DFT results

Q: What does r²SCAN + transition-state theory give for H_i in low-density a-InGaZnO4 (ρ = 4.75 g/cm³) (structure 6, 168 atoms per cell) (remark: a learned potential made the glass; the activation energy is too high, to judge by measurements)?
A: The lg(D / cm² s⁻¹) at 100 °C for q = +1 is -19.5, the lg(D / cm² s⁻¹) at 200 °C for q = +1 is -15.9, the lg(D / cm² s⁻¹) at 300 °C for q = +1 is -13.4 and the lg(D / cm² s⁻¹) at 400 °C for q = +1 is -11.7.

Task: estimate the r²SCAN+rVV10 result for the etch step (*NH)2(*O)Si(OH) + HF(g) → (*NH)2SiF(OH) + *OH (HF breaking the Si-O back bond) on a-Si2N2O (1.7 NH2 nm⁻², 3.4 OH nm⁻², 3.4 NH nm⁻²) (1.18 nm² slab cell, reaction at the Si with starting bonds of 1.62 and 1.66 Å to O and 1.70 and 1.73 Å to N, of which the 1.66 Å one is cleaved) (remark: this method missed its lab check on barriers; a higher saddle may lie on the way; its edge-sharing tetrahedra may be unusually reactive; one patch of a glass that a learned potential made; one site of one small amorphous model; the product has a lower form; the surface is metastable, as it has a lower form).
Answer: ΔE‡_rev 1.42 eV

Task: estimate the optB88-vdW//rev-vdW-DF2 result for SiH3SiH2SiH2(ads) on the mixed Ni–Si termination of NiSi(010) (unit cell edges b < a < c) (remark: the same calculation in rev-vdW-DF2 missed its lab check; an adsorbate has partly split).
Answer: formation energy w.r.t. SiH4(g) + H2(g) -1.83 eV

Task: estimate the HSE result for a Ge–O defect pair (Ge_Al–O_i) in α-aluminum(III) oxide [R-3c] (charge 0, spin 1/2, about C1 symmetry, nucleus: Al with 6 O at 1.82 to 2.13 Å, 1.85 Å from the atom with the most spin) (remark: this charge is never the stable one; the isotropic part lacks core polarization).
Answer: principal ²⁷Al hyperfine coupling of smallest magnitude -12.4 MHz, principal ²⁷Al hyperfine coupling of second-largest magnitude -14.6 MHz and principal ²⁷Al hyperfine coupling of largest magnitude -15.1 MHz

Task: estimate the HSE06 on r²SCAN geometries result for a Ga atom (bonded to 4 O; 3.47 Å from the defect) at an O vacancy (charge 0; the missing O was bonded to 2 Ga and 1 Zn; nearest metals Zn at 1.5 Å, Ga at 1.9 Å, Ga at 2.4 Å, Ga at 2.9 Å and Zn at 3.2 Å) in amorphous Ga-Zn-O with Ga:Zn = 1:2 (remark: such values missed their lab check; a learned potential made the glass; includes a lasting rearrangement of the glass).
Answer: NQCC C_Q for Ga-71 -30.6 MHz

Task: estimate the r²SCAN result for Cl transport along the Σ9 (114) symmetric [1-10]-tilt grain boundary in face-centered cubic Cu (remark: this method missed its lab check).
Answer: diffusion barrier of the Cl_CuV_Cu pair along [1-10] 0.81 eV, diffusion barrier of the Cl_CuV_Cu pair along [22-1] 1.19 eV and Cl interstitial(cy) migration barrier along [1-10] 0.77 eV

Task: estimate the BEEF-vdW on rescaled rev-vdW-DF2 geometries result for the outward N diffusion step at the Ti5Si3(0001) surface terminated by Si and Ti (N coverage 10.4 nm⁻² (5 per cell), least strongly bound atom, lowest-energy site at depth 2.15–4.3 Å → lowest-energy subsurface site at depth ≤ 2.15 Å, others stay on the surface) (remark: not checked against measurements; metastable, as a structure with one of the layer's atoms under the surface lies lower; not the effective barrier, as the route passes a lower minimum that would trap the atom).
Answer: ETS − EIS without zero-point energy 2.33 eV

Q: What does r²SCAN give for a Si vacancy near the interface of HfO2/SiO2 on Si0.75Ge0.25(001) strained in-plane to Si (distance into Si0.75Ge0.25 from interface 4 of 3.1 Å, interface 4 being the lower (001) face of Si0.75Ge0.25 against SiO2, neighbours 2 Ge + 2 Si) (remark: one site in one model; shallow levels aren't counted; a nearby site is lower; a lower state of another sort isn't counted)?
A: The lowest-energy charge state with the Fermi level at the Si0.75Ge0.25 valence band edge is 0.00 e and the most stable defect charge when the Fermi energy is at the bottom of the Si0.75Ge0.25 conduction band is -2 e.